Calculated properties

| formula | space group | case | method | remark | result |
|---|---|---|---|---|---|
| Ru | Fm-3m, No. 225 | Ni substituting for Ru at an intrinsic stacking fault (ISF) on (111) | DFT (r2SCAN) | this method missed its lab check | change in fault energy per 1% of sites, estimated for a dilute random solid solution 17.0 mJ/m² |
| clean (110) facet of Mo | - | reaction Mo(PhEt)2 → C16H19Mo* + H* (by C-H scission; Mo(PhEt)2 = bis(ethylbenzene)molybdenum) at a full inhibitor layer of butanethiol (bound by BuSH → C4H9S* + ½ H2; 5.9 per nm²), 1.54 nm² supercell, gas pressure 10 Pa | transition-state theory on optB88-vdW//r2SCAN+rVV10 | not checked against measurements; a structure isn't fully relaxed; from a constrained structure, not a true saddle; the inhibitors move aside, over an unknown barrier; with estimated vibrations | log10 of the reaction probability per impingement at T = 250 °C -43.3 |
| gas-phase reaction SnH3(OSiMe3) → SnH3 + OSiMe3 | - | - | PBE0-D3(BJ) | - | Sn-L bond length in the reactant (L = leaving ligand, bound through O) 1.957 Å; Wiberg-Mayer bond order to the leaving group (total) 0.72; relaxed stretching force constant of the bond being broken 325 N/m; sum of Bader atomic charges over the leaving ligand in the reactant -0.67 e; electronic dissociation energy with fragments kept at their geometries in the reactant 395 kJ/mol |
| technetium–lanthanum neutral-atom pair in isolation | - | lowest-energy state found, separate α and β spatial orbitals | scalar-relativistic r2SCAN | - | net number of unpaired electrons at 0.35 Å 0.00; net number of unpaired electrons at 0.4 Å 0.00; net number of unpaired electrons at 0.45 Å 0.00; net number of unpaired electrons at 0.5 Å 0.00; net number of unpaired electrons at 0.6 Å 6; net number of unpaired electrons at 0.8 Å 2 |